First-principles data

Compound  Symmetry  Functional  Remark  Result
Li₃Cl₂At  Imm2, No. 44  r2SCAN+D3(BJ)  doubtful  hole effective mass mh* harmonically averaged over directions 0.854 m_e
CsBaGaCl6  P312  PBEsol  doubtful  hole effective mass mh* harmonically averaged over directions 3.358 m_e
Sr₂SeH₂  P3̄m1, No. 164  WC  -  hole effective mass mh* harmonically averaged over directions 0.535 m_e
CdK₂GeO₄  I4̄, No. 82  vdW-DF-C09  doubtful  hole effective mass mh* harmonically averaged over directions 4.333 m_e
KIBr2  P63/mmc  LDA  -  hole effective mass mh* harmonically averaged over directions 1.562 m_e; C11 11.87 GPa; C12 10.04 GPa; C13 15.11 GPa; C33 31.71 GPa
ordered PbMgS₁.₅Se₀.₅  R3̄m, No. 166  r2SCAN  -  hole effective mass mh* harmonically averaged over directions 0.318 m_e
K2TeSe3  Cc  r2SCAN  doubtful: it relaxed to a cell whose proportions differ from the given one's by over 8%  hole effective mass mh* harmonically averaged over directions 5.025 m_e; polycrystalline shear modulus in the Voigt-Reuss-Hill approximation 7.12 GPa; isotropic Young's modulus in the Voigt–Reuss–Hill (VRH) scheme 18.10 GPa; Hill-averaged Poisson ratio 0.271; longitudinal sound velocity vl (polycrystalline) 2.559 km/s
CaSrAsBr  R3m, No. 160  r2SCAN  -  hole effective mass mh* harmonically averaged over directions 0.679 m_e
CsInS2  I-4m2  SG4  doubtful  hole effective mass mh* harmonically averaged over directions 1.256 m_e
Ga₃BP₃Bi  Amm2, No. 38  rev-vdW-DF2  -  hole effective mass mh* harmonically averaged over directions 0.118 m_e
GaCd₂LiS₄  I4̄2m, No. 121  SG4  -  hole effective mass mh* harmonically averaged over directions 0.474 m_e
AgCr2BiBr8  I422  PBEsol+U  not the ground state; doubtful  hole effective mass mh* harmonically averaged over directions 1.337 m_e
RhNaS₂  R3̄m, No. 166  TM  -  hole effective mass mh* harmonically averaged over directions 1.424 m_e
SnPb₃Se₃S  Cm, No. 8  r2SCAN  doubtful: the cells may differ in a second way, such as a distortion that only some of them made, so their differences needn't come from the stated change  hole effective mass mh* harmonically averaged over directions 0.130 m_e
ordered Ba₀.₂₅Sr₀.₇₅BrI  I4mm, No. 107  TASK  doubtful  hole effective mass mh* harmonically averaged over directions 1.322 m_e
ordered Sn₀.₂₅Ge₀.₇₅Te₂  P4̄, No. 81  MVS  -  hole effective mass mh* harmonically averaged over directions 0.336 m_e
Al₂CuAuO₄  P6̄m2, No. 187  r2SCAN  -  hole effective mass mh* harmonically averaged over directions 0.477 m_e
ordered Hg₀.₂₅Zn₀.₇₅Te₀.₅S₀.₅  Cm, No. 8  PBEsol  doubtful: the gap is so narrow that the bands may be inverted  hole effective mass mh* harmonically averaged over directions 0.155 m_e
ZrRb₂F₄Cl₂  C2/m, No. 12  TM  doubtful  hole effective mass mh* harmonically averaged over directions 3.460 m_e
NbKO₂  R3m, No. 160  vdW-DF3-opt2  -  hole effective mass mh* harmonically averaged over directions 0.564 m_e
ThLi₂GeSe₄  P2/m, No. 10  TASK  -  hole effective mass mh* harmonically averaged over directions 0.373 m_e
BeCdSe2  Pmc21  PBEsol  -  hole effective mass mh* harmonically averaged over directions 0.360 m_e; polycrystalline shear modulus in the Voigt-Reuss-Hill approximation 26.95 GPa; isotropic Young's modulus in the Voigt–Reuss–Hill (VRH) scheme 70.73 GPa; Hill-averaged Poisson ratio 0.312; longitudinal sound velocity vl (polycrystalline) 4.314 km/s
TiRhAs  F-43m  PBEsol  -  hole effective mass mh* harmonically averaged over directions 0.590 m_e; polycrystalline shear modulus in the Voigt-Reuss-Hill approximation 59.96 GPa; isotropic Young's modulus in the Voigt–Reuss–Hill (VRH) scheme 161.3 GPa; C11 229.9 GPa; C12 145.3 GPa
MgZn₂BaSi₂O₈  P3̄, No. 147  r2SCAN  doubtful  hole effective mass mh* harmonically averaged over directions 4.039 m_e